{"compound": "amorphous HfO2/amorphous SiO2 stack sandwiched between TiN(001) electrodes with 1.7 additional oxygen atoms/nm²", "system": "Ti atom (bonded to 5 N at 2.02 to 2.16 Å and 1 F at 2.23 Å; bonded to the added F; in the electrode's outer plane against the amorphous SiO2) at F on O's site (2.1 Å into the amorphous SiO2 from the electrode's outer plane) in a stack", "method": "LAK ΔSCF on r2SCAN geometries", "remark": "atoms' shifts narrowly missed their lab check; one small model of the interface", "Ti 2p3/2 BE (vs. EF, calibrated to one measured line) [eV]": 455.30, "Ti 2p binding energy shift with respect to the average peak position within the electrode without the defect [eV]": 0.30}
{"compound": "Zn-Zr co-doped wurtzite GaN with 16.7% Zn and 16.7% Zr on the cation sites", "system": "(0001) film, 0% biaxial strain, one Ga32Zn8Zr8N48 SQS", "method": "r2SCAN+rVV10", "remark": "this method missed its lab check", "basal-plane high-frequency permittivity ε∞,11, 3 ∥ c": 6.11, "εzz^∞ (z ∥ c)": 6.26}
{"compound": "F adatom on Cl-terminated Ge(111) (one Cl per top-layer Ge atom)", "system": "surface concentration 0.80E14 cm-2", "method": "RPBE-D3//r2SCAN+rVV10", "remark": "not checked against measurements; the gap nearly closes, so it's sensitive to the cell and method", "electronic adsorption energy ΔE_ads, exothermic negative [eV]": -2.44, "adsorption energy using one-half the total energy of free F2 as the zero [eV]": -1.46}
{"compound": "Ge (Fd-3m) with Ga on 1.85% of the Ge sites (8.1×10²⁰ cm⁻³)", "system": "periodic array of neutral dopants, at the undoped r2SCAN lattice, no spin-orbit coupling, conduction band edge taken at L", "method": "r²SCAN", "remark": "not checked against measurements", "Ec(Γ) − E_CBM in the undoped host [eV]": -0.061, "conduction valley shift (EΓ − Ec)_doped − (EΓ − Ec)_undoped [eV]": 0.014, "conduction valley offset ΔEΔ from the band edge at k/kX = 0.81 in the undoped crystal [eV]": 0.346, "change with doping in the height above the conduction band edge of the valley lying 0.81 of the way from Γ to X [eV]": -0.008}
{"compound": "EI fragmentation C2HF5 + e⁻ → [CHF2]⁺ + CF3 + 2e⁻ (gas phase)", "system": "parent molecule: pentafluoroethane", "method": "r2SCAN-D4//ωB97X-D3(BJ)", "thermochemical onset at 0 K [eV]": 12.54}
{"compound": "P-doped silica glass (PSG, atomic P/Si = 1/8, Si32P4O74 supercell)", "system": "reaction Si-O + HBr → Si-Br + H-O of one molecule with one Si-O bond, for cleavage of one 1.63 Å bond selected for a low transition-state energy, where the attacked Si has 4 O neighbors and the departing O has 2 Si neighbors, with an Si–O–Si angle of 126°", "method": "r2SCAN+rVV10", "remark": "barely checked against measurements; the glass is a bond-switching model; probably about 0.2 eV too low, to judge by coupled cluster on molecules; the attacked bond doesn't fully break", "E(TS) − E(free molecule) − E(empty glass) [eV]": 0.70, "transition-state energy above the molecule's lowest state beside the bond [eV]": 1.08}
{"compound": "Ag at the Σ27 (115)[1-10] symmetric tilt grain boundary in fcc Cu", "system": "Cu-site substitution, solute areal density 1.0 nm⁻²", "method": "r2SCAN + Landauer transport", "remark": "this method missed its lab check on pure metals' clean boundaries; may depend on the cell's size; may not be converged; the boundary changed form in its last relaxation", "change in specific resistance relative to the clean grain boundary [fΩ m²]": 0.005, "resistance-area product [fΩ m²]": 0.127, "average probability of electron reflection [%]": 12.5, "G/A (Landauer) [×10¹⁵ S/m²]": 0.9881}
{"compound": "bare (0001) face of ruthenium", "system": "reaction SiMe3(NHSiMe3) → C6H18NSi2* + H* (by C-H scission; SiMe3(NHSiMe3) = hexamethyldisilazane), surface cell area 1.01 nm², p = 10 Pa", "method": "transition-state theory on rev-vdW-DF2//r2SCAN+rVV10", "remark": "this method missed its lab check on sticking probabilities; assumes that the H is carried off; with estimated vibrations", "log10 of the site-normalised net rate (s⁻¹) at 150 °C, parallel reactions not considered": 2.8, "log10 of the site-normalised net rate (s⁻¹) at 250 °C, parallel reactions not considered": 1.7, "log10 of the site-normalised net rate (s⁻¹) at 350 °C, parallel reactions not considered": 1.0, "log10 of the site-normalised net rate (s⁻¹) at 450 °C, parallel reactions not considered": 0.5}
{"compound": "protonolysis reaction MoO2Cl2(g) + N2H4(g) → MoO2(NH2NH)Cl(g) + HCl(g)", "method": "PBE0-D3(BJ)//ωB97X-D3(BJ)", "remark": "the same calculation in ωB97M-V missed its lab check on transition metals' reaction enthalpies", "enthalpy of reaction at 298 K [kJ/mol]": 14.0}
{"compound": "the gas-phase dissociative electron attachment e⁻ + LuF2 → LuF + F⁻", "method": "B2GP-PLYP-D3(BJ)//ωB97X-D3(BJ)", "remark": "not checked against measurements", "thermochemical onset at 0 K [eV]": 2.41}
{"compound": "reaction Rh(Me-amd)(CO)2* + H* → Rh(CO)2* + HMe-amd* on Rh(111)", "system": "HMe-amd: N,N'-dimethylacetamidine, Me-amd: N,N'-dimethylacetamidinate", "method": "RPBE//rev-vdW-DF2", "remark": "this method puts whole depositions too far uphill", "reaction energy with each species adsorbed separately [eV]": 0.04}
{"compound": "a regular C-C bond near the interface of SiO2 on the polar faces of 4H-SiC (model 4)", "system": "1.1 Å into the 4H-SiC from interface 1, the Si face, (0001), of 4H-SiC against SiO2, total charge 0, reaction: C-C + H2O → C-OH + H-C", "method": "r2SCAN + harmonic transition-state theory", "remark": "one path at one site in one model; only H's modes are counted, with one too many at the saddle; no tunnelling; not checked against measurements", "factor by which the forward reaction is faster with hydrogen than with deuterium at 125 °C": 1.6, "factor by which the forward reaction is faster with hydrogen than with deuterium at 400 °C": 1.4, "kinetic isotope effect on the reverse rate constant, kH/kD, at 125 °C": 1.3, "kinetic isotope effect on the reverse rate constant, kH/kD, at 400 °C": 1.2}